Calculated properties

tetragonal intermetallic Cr2In (space group I4/mmm, no. 139) / PBEsol+DMFT / long-time d-shell moment in the paramagnet (maximum over sites): 0.396 Bohr magnetons / largest instantaneous d-shell moment m_inst: 2.050 Bohr magnetons / mass enhancement m*/m: 1.459
MgMnSe2 (space group Cm) / PBEsol+DMFT (remark: not the ground state) / long-time d-shell moment in the paramagnet (maximum over sites): 4.825 Bohr magnetons / largest instantaneous d-shell moment m_inst: 4.843 Bohr magnetons
YNi3Al2 (space group Cmmm) / PBEsol+DMFT / long-time d-shell moment in the paramagnet (maximum over sites): 0.086 Bohr magnetons / largest instantaneous d-shell moment m_inst: 0.992 Bohr magnetons / mass enhancement m*/m: 1.236
trigonal intermetallic PdAuIn2 (space group P-3m1, no. 164), -1.5% biaxial strain in the (0001) plane / PBEsol+DMFT / long-time d-shell moment in the paramagnet (maximum over sites): 0.019 Bohr magnetons / largest instantaneous d-shell moment m_inst: 0.679 Bohr magnetons / mass enhancement m*/m: 1.006